First-principles data

Calculations on the etch step CHF3(g) → CHF2 (on 1 Pd) + F (on 3 Pd) (CHF3 breaking its C-F bond) on clean (111) surface of palladium (1.05 nm² cell) with r2SCAN+rVV10 (remark: r2SCAN+rVV10's magnetism here may be an artefact) yield a Bader charge of the reacting Pd at the TS of 0.10 e, a Bader charge of the reacting C at the TS of 1.48 e and a Bader charge of the reacting F at the TS of -0.59 e.